{"compound": "MgZnSe2", "space_group": "P3m1", "system": "(11-20) surface, 8.3 Å film", "method": "r2SCAN meta-GGA", "surface energy γ [J/m^2]": 0.42}
{"compound": "(100)-oriented orthorhombic ordered Zr0.5Ti0.5Si surface", "space_group": "Pmn21", "system": "5.6 Å slab", "method": "DFT (PBEsol)", "surface energy γ [J/m^2]": 2.07}
{"compound": "ZrTi4N5", "space_group": "I4/m", "system": "(001) surface, 6.4 Å film", "method": "r2SCAN meta-GGA", "surface energy γ [J/m^2]": 1.43}
{"compound": "Hg2Zn3SeTe4", "space_group": "Imm2", "system": "(010) surface, 4.3 Å film", "method": "DFT-LDA", "surface energy γ [J/m^2]": 0.31}
{"compound": "ZrTa2C3", "space_group": "Pmmn", "system": "(010) surface, 4.6 Å film", "method": "rev-vdW-DF2", "remark": "doubtful: it includes the strain energy of another functional's geometry", "surface energy γ [J/m^2]": 2.15}
{"compound": "(11-20)-oriented trigonal ordered Mg0.25Zn0.75O surface", "space_group": "P3m1", "system": "8.1 Å slab", "method": "rigid-ion Morse (force field)", "surface energy γ [J/m^2]": 1.27}
{"compound": "BN", "space_group": "F-43m", "system": "(110) surface, 5.1 Å film", "method": "vdW-DF-cx", "remark": "doubtful: it includes the strain energy of another functional's geometry", "surface energy γ [J/m^2]": 3.30}
{"compound": "InScO3", "space_group": "C2/m", "system": "(100) surface, 23.0 Å film", "method": "DFT-LDA", "remark": "doubtful: it includes the strain energy of another functional's geometry", "surface energy γ [J/m^2]": 1.33}
{"compound": "(010)-oriented monoclinic ordered Ta0.5Nb0.5As2 surface", "space_group": "Cm", "system": "10.1 Å slab", "method": "DFT (PBEsol)", "surface energy γ [J/m^2]": 1.82}
{"compound": "(110)-oriented orthorhombic TiNbSi4 surface", "space_group": "F222", "system": "8.3 Å slab", "method": "PET-MAD-S 1.6 (machine-learned potential)", "surface energy γ [J/m^2]": 2.58}
{"compound": "In2AlSb2As", "space_group": "P3m1", "system": "(11-20) surface, 4.4 Å film", "method": "DFT (PBEsol)", "surface energy γ [J/m^2]": 0.43}
{"compound": "InGaBi2", "space_group": "P-4m2", "system": "(001) surface, 4.7 Å film", "method": "DFT-LDA", "surface energy γ [J/m^2]": 0.35}
{"compound": "In2AlP2As", "space_group": "P3m1", "system": "(11-20) surface, 4.2 Å film", "method": "r2SCAN+D3(BJ)", "remark": "doubtful: it includes the strain energy of another functional's geometry", "surface energy γ [J/m^2]": 0.71}
{"compound": "(10-10)-oriented 2H-LiNbS2 surface", "system": "8.7 Å slab", "method": "DFT (PBEsol)", "surface energy γ [J/m^2]": 1.59}
{"compound": "(100)-oriented tetragonal Sr2ZrTiO6 surface", "space_group": "I4/m", "system": "11.4 Å slab", "method": "DFT (PBE)", "surface energy γ [J/m^2]": 0.92}
{"compound": "(100)-oriented orthorhombic Rh3Te2 surface", "space_group": "Cmcm", "system": "5.5 Å slab", "method": "PET-OMat-S (machine-learned potential)", "surface energy γ [J/m^2]": 0.81}
{"compound": "(0001)-oriented trigonal tellurium surface", "system": "8.0 Å slab", "method": "RPBE+D3", "remark": "doubtful: it includes the strain energy of another functional's geometry", "surface energy γ [J/m^2]": 0.69}
{"compound": "(11-20)-oriented rhombohedral BaZrO2 surface", "space_group": "R3m", "system": "3.7 Å slab", "method": "MACE-MPA-0 (machine-learned potential)", "surface energy γ [J/m^2]": 0.10}
{"compound": "(110)-oriented orthorhombic TiWSi4 surface", "space_group": "F222", "system": "8.1 Å slab", "method": "PET-OMat-S (machine-learned potential)", "surface energy γ [J/m^2]": 2.35}
{"compound": "Al2Cu", "space_group": "P-3m1", "system": "(10-10) surface, 12.5 Å film", "method": "PET-OMat-S (machine-learned potential)", "surface energy γ [J/m^2]": 1.03}
{"compound": "(101)-oriented L10 NiFe surface", "system": "6.2 Å slab", "method": "DFT (PBE)", "surface energy γ [J/m^2]": 2.11}
{"compound": "(110)-oriented cubic AlFe surface", "space_group": "Pm-3m", "system": "4.0 Å slab", "method": "MEAM (force field)", "surface energy γ [J/m^2]": 1.55}
{"compound": "(001)-oriented t-lanthanum orthoniobate surface", "system": "11.7 Å slab", "method": "DFT (PBE)", "surface energy γ [J/m^2]": 0.62}
{"compound": "rhombohedral CdSnAs2 (cadmium tin diarsenide)", "space_group": "R-3m", "system": "(11-20) face, 6.0 Å slab", "method": "DFT-LDA", "remark": "doubtful: it includes the strain energy of another functional's geometry", "surface energy γ [J/m^2]": 0.76}